Calculated properties

Crystal & System & Functional & Remark & Removal energy (at the easiest site found, with any ligands taken from the surface) [eV] \\
\hline
Ge(111) with a full top-site H termination (one H per top Ge atom) after adsorbing 9.6 H per nm² & removal of one surface atom as GeH4(g), surface area of 1.25 nm² per cell & HSE06//r2SCAN+rVV10 & not checked against measurements; a rebuilt layer, which a real surface needn't reach; an upper bound & 1.16 \\
rearranged form of amorphous SiO2 with free OH, after adsorbing 4.1 HCl per nm² & removal of one surface atom as H2O(g), 1.45 nm² cell & RPBE//r2SCAN+rVV10 & not checked against measurements; a rebuilt layer, which a real surface needn't reach; an upper bound; one patch of a glass that a learned potential made & 0.15 \\
Cl/ZrN(100) with 7.2 Cl atoms nm⁻² adsorbed on the originally clean surface & removal of one surface atom as ZrCl(g), surface area of 0.84 nm² per cell & r2SCAN+rVV10 & not checked against measurements; an upper bound & 7.91 \\
4H-SiC(11-20) with 3.7 S per nm² adsorbed onto the initially bare surface & removal of one surface atom as CS2(g), surface area of 1.07 nm² per cell & rev-vdW-DF2//r2SCAN+rVV10 & not checked against measurements; an upper bound & 5.33 \\
rhodium (111) surface, bare before adsorption, with 5.4 × 10¹⁴ I atoms/cm² adsorbed & removal of one surface atom as RhI3(g), surface area of 0.75 nm² per cell & rev-vdW-DF2//r2SCAN+rVV10 & not checked against measurements; an upper bound; r2SCAN+rVV10's magnetism here may be an artefact & 8.73 \\
initially bare Ag(111), after adsorbing 6.9 Br per nm² & removal of one surface atom as AgBr(g), 0.86 nm² cell & RPBE//r2SCAN+rVV10 & not checked against measurements; a rebuilt layer, which a real surface needn't reach; an upper bound & 0.73 \\
Cl/In0.5Ga0.5As(110) with 12.3 Cl atoms nm⁻² adsorbed on the originally clean surface & removal of one surface atom as AsCl3(g), surface area of 1.46 nm² per cell & rev-vdW-DF2//r2SCAN+rVV10 & not checked against measurements; a rebuilt layer, which a real surface needn't reach; an upper bound; the alloy is an ordered stand-in & 2.38 \\
O/GaAs(110) with 4.4 O atoms nm⁻² adsorbed on the originally clean surface & removal of one surface atom as Ga(g), surface area of 1.35 nm² per cell & rev-vdW-DF2//r2SCAN+rVV10 & not checked against measurements; a rebuilt layer, which a real surface needn't reach; an upper bound & 4.84 \\